Computed values

[LDA] arsenic, 2D form (remark: doubtful: it relaxed to a cell whose proportions differ from the given one's by over 8%): average in-plane Young's modulus Y2D = 46.89 N/m